At the LAK on r2SCAN geometries level, a Ga atom (bonded to 4 O; 2.48 Å from the defect) at interstitial H (charge +1; as a hydroxyl; nearest metals Ga at 2.3 Å, Ga at 2.5 Å, Zn at 2.6 Å, Ga at 2.6 Å and Zn at 3.1 Å) in amorphous oxide of Ga and Zn in the atomic ratio 5:1 (remark: such values missed their lab check; a learned potential made the glass) shows a ⁷¹Ga quadrupole coupling constant (C_Q) of -11.1 MHz. At the DLPNO-CCSD(T)/CBS//B3LYP-D4 plus ωB97M-V/SMD solvation level, the aqueous oxidation of the Si-H bond of Si(SiH3)F2-H (a cluster model of silicon) by H2O2 with NH3 (3 further explicit waters, etchant at 1 mol/L, its parts already together, multistep oxidation) (remark: this method missed its lab check) shows a Gibbs energy change ΔG for forming the prereaction complex from the separated reactants at 25 °C of 29.5 kJ mol⁻¹, a relative Gibbs energy of TS1 (Si-O bond forming and H transfer, 25 °C, separated reactants taken as zero) of 34.9 kJ mol⁻¹, a free energy ΔG of the reaction intermediate referenced to infinitely separated reactants (adduct, 25 °C) of -9.0 kJ mol⁻¹, a ΔG(25 °C) for separated reactants → TS2 (Si–H and O–O cleavage with H–O formation and H transfer) of 40.7 kJ mol⁻¹ and a relative free energy of the product complex (PC) at 25 °C, with the sum of the isolated reactants set to zero of -476.6 kJ mol⁻¹.